DFT results

- GaS (space group P-6m2, hexagonal): r²SCAN and r²SCAN+rVV10 (remark: signs depend on the cell's orientation) EO coefficient r22 1.88 pm/V